First-principles data

RPBE//rev-vdW-DF2 run on reaction RuCp2* → Ru(Cp)* + (Cp)* on Ru(0001) precovered with 1.3 (Cp) per nm², 1.59 nm² cell (remark: DFT didn't follow the whole path) finished: energy of the transition state relative to the gas-phase reactant = 2.46 eV